DFT results

[PBEsol ΔSCF on r2SCAN geometries] Ge (germanium), F_i-Sn_Ge complex, at the measured lattice, charge +1, atom: Sn with 1 F at 2.08 Å and 3 Ge at 2.55 to 2.57 Å, part of the defect (remark: such values missed their lab check, which had only other elements; one k-point can split like atoms by about 0.3 eV; less sure, as charge may have moved towards the hole): Sn 3d XPS chemical shift vs. Sn on the Ge site (q = 0) = 0.67 eV
[PBEsol ΔSCF on r2SCAN geometries] C (Fd-3m), Sn on C's site next to interstitial C, charge -2, atom: Sn with 6 C at 1.91 to 2.46 Å, part of the defect (remark: such values missed their lab check, which had only other elements; one k-point can split like atoms by about 0.3 eV): Sn 3d XPS chemical shift vs. Sn on the C site (q = 0) = -2.45 eV